Calculated properties

Q: What does RPBE give for a Si dangling bond (backed by three Si, a centre of the Pb family) near the interface of SiO2 on Si(001) (model 2) (1.2 Å into the Si from interface 2, total charge 0, reaction: Si-H + NH3 → Si-NH2 + H2) (remark: one path at one site in one model; the bonds that change differ from those named; the products have a lower arrangement; not checked against measurements)?
A: The energy of the reaction end point, taking the isolated charge-neutral passivated site plus NH3(g) as zero is 2.01 eV.